DFT results

2H-MoS2 (space group P63/mmc) with W replacing 4.17% of the Mo atoms (7.7×10²⁰ cm⁻³) (bulk layered compound, periodic impurities in the neutral charge state, lattice vectors from r2SCAN+rVV10 before doping, SOC off) was studied in TASK on r²SCAN+rVV10 geometries (remark: not checked against measurements), where its number of free carriers per dopant in the host's bands equals 0.00.
AlAs (F-43m) at 6.25% Se occupancy of the As site (1.4×10²¹ Se atoms per cm³) (periodically repeated neutral dopants, lattice constants fixed at the undoped r2SCAN values, no SOC) was studied in LAK on r²SCAN geometries (remark: the same calculation in HSE06 missed its lab check), where its Fermi level above the valence band edge equals 2.655 eV, its optical effective mass of the electrons equals 0.460 m_e and its unscreened plasma energy equals 2.02 eV.
An O atom (bonded to 2 Ga and 2 Zn; 2.89 Å from the defect) at an O vacancy with one H 2.8 Å away (charge -1; as H on metal; the missing O was bonded to 3 Ga; the metals nearest to the vacant site are Ga at 1.5 Å, Ga at 1.6 Å, Ga at 2.5 Å, Zn at 3.3 Å and Zn at 3.7 Å) in amorphous Ga-Zn mixed oxide with a molar Ga-to-Zn ratio of 1:2 was studied in LAK on r²SCAN geometries (remark: such values missed their lab check; a learned potential made the glass; metals trap two of the electrons, and in HSE06 such forms are almost never as stable as charge +1), where its quadrupole coupling C_Q of ¹⁷O equals -3.16 MHz.
gaseous Fe(CO)3(NCMe)⁻ (doublet, rearranged, anion of: (acetonitrile)tricarbonyliron) was studied in ωB97X-D3(BJ), where its shortest Fe-C distance equals 1.788 Å and its Fe-N distance equals 2.035 Å.